Computed values

When Sn3ZnO4 (tin zinc oxide) (space group Cm) is calculated with rev-vdW-DF2, the avg. NN distance at the Zn site (2 neighbors) is 2.044 angstrom.

We ran PBE on Cd3ZnO4 (space group C2/m) and found that its avg. NN distance at the Zn site (2 neighbors) is 2.231 angstrom.